Benchmark for KInS2 (R-3m)

Lattice constant c. Calculations give 21.86 Å with r2SCAN, 21.98 Å with PBE and 21.66 Å with PBEsol. In the lab it is 21.794 Å (α-NaFeO2 type, normal conditions, quenched high-pressure phase).

Lattice constant a. Calculations give 3.877 Å with PBEsol, 3.937 Å with PBE and 3.901 Å with r2SCAN. Experiment gives 3.875 Å (α-NaFeO2 type, 298 K).